Calculated properties

tetragonal B2PSb (space group No. 115), pressurized to 6 GPa
functional: PBEsol
a-axis lattice constant: 3.384 Å
c lattice constant: 4.854 Å
ρ: 5.209 g/cm³
avg. NN distance r_NN: 2.035 Å
d_min(Sb–first shell): 2.190 Å
longest center-to-vertex distance in the Sb coordination polyhedron: 2.190 Å

hexagonal La2O3, +1% strain applied along the [11-20] axis
functional: PBEsol
a-axis lattice constant: 3.897 Å
c lattice constant: 6.021 Å
ρ: 6.777 g/cm³
avg. NN distance r_NN: 2.413 Å
d_min(O–first shell): 2.351 Å
longest center-to-vertex distance in the O coordination polyhedron: 2.718 Å
lab value: unstrained La2O3 (P-3m1): density = 6.51 g/cm³ (approximate); unstrained La2O3 (hexagonal, P-3m1): a = 3.937, c = 6.13 Å